Calculated properties

At the finite-field PBEsol level, those unreacted O-H bonds that were held in place (4 per cell) around the step O-Ru(C5H5)* + H2O + H2O → O-Ru(OH)* + CpH + H2O (earlier: RuCp2 binds at O-H and loses Cp as CpH) on α-cristobalite SiO₂(101) with a single-silanol density of 4.9 nm⁻² (cell covering 1.6 square nanometres) (remark: not checked against measurements; each bond is taken as a local mode) shows a ΣI_IR of their stretches (before the step, E ∥ surface normal) of 13 km/mol.
At the finite-field PBEsol level, those unreacted N-H bonds that were held in place (4 per cell) around the step O-H* + MoO2Cl2 → O-MoO2Cl* + HCl on AlN(10-10), with one OH on each top Al and one H on each top N (0.9 nm² cell) (remark: not checked against measurements; each bond is taken as a local mode) shows a ΣI_IR of their stretches (before the step, E ∥ surface normal) of 82 km/mol.
According to finite-field PBEsol, those unreacted O-H bonds that were held in place (3 per cell) around the step O-H* + WF6 → O-WF5* + HF on hydroxylated monoclinic HfO₂(1̄11) slab carrying 2.3 bridging and 2.3 terminal OH groups per square nanometer (cell covering 1.3 square nanometres) (remark: not checked against measurements; other bonds also changed, which the equation doesn't show; the product may have lower forms; each bond is taken as a local mode) has a total IR intensity of their stretching modes after the reaction step (electric field normal to the surface) of 64 km/mol.
At the finite-field PBEsol level, those unreacted O-H bonds that were held in place (4 per cell) around the step O-H* + SiMe3(NMe2) → O-SiMe3* + HNMe2 on (001) facet of monoclinic ZrO₂ hydroxylated to 7.5 bridging OH sites per nm² (cell covering 1.1 square nanometres) (remark: not checked against measurements; each bond is taken as a local mode) shows a ΣI_IR of their stretches (before the step, E ∥ surface normal) of 30 km/mol.